Simulation summary

* N on O's site in amorphous In-Ga-Zn oxide (In:Ga:Zn = 4:1:1): DFT (r2SCAN) (remark: a learned potential made the glass; not checked against measurements, and a related check on crystals missed; a single hole may be bound too weakly) standard deviation over sites of the effective correlation energy U 0.47 eV
* nitrogen substituting for oxygen in amorphous indium gallium oxide with In:Ga = 2:1: DFT (r2SCAN) (remark: a learned potential made the glass; not checked against measurements, and a related check on crystals missed; a single hole may be bound too weakly) standard deviation over sites of the effective correlation energy U 0.55 eV